TiPdSi2 in Pmn21, orthorhombic by PET-OMat-S (machine-learned potential) -> lowest optical phonon frequency at Γ (imaginary shown as negative) 100.2 cm^-1
In5GaSe6 in Cm, monoclinic by PET-MAD-S 1.6+D3(BJ) (machine-learned potential) -> lowest optical phonon frequency at Γ (imaginary shown as negative) 38.59 cm^-1
RhPtO4 in Cmmm, orthorhombic by MACE-MPA-0 (machine-learned potential) -> lowest optical phonon frequency at Γ (imaginary shown as negative) 39.25 cm^-1
Ga5P2As2Sb in R3m, rhombohedral by PET-MAD-S 1.6+D3(BJ) (machine-learned potential) -> lowest optical phonon frequency at Γ (imaginary shown as negative) 41.01 cm^-1
TiWCN in P3m1, trigonal by LDA -> lowest optical phonon frequency at Γ (imaginary shown as negative) 197.4 cm^-1
BaSrBi in I4/mmm by PET-MAD-S 1.6 (machine-learned potential) -> lowest optical phonon frequency at Γ (imaginary shown as negative) 47.51 cm^-1
MgZnSe2 in P3m1 by MACE-MPA-0 (machine-learned potential) -> lowest optical phonon frequency at Γ (imaginary shown as negative) 40.88 cm^-1
HgZn2S2Se in Imm2, orthorhombic by Stillinger-Weber (force field) -> lowest optical phonon frequency at Γ (imaginary shown as negative) 82.01 cm^-1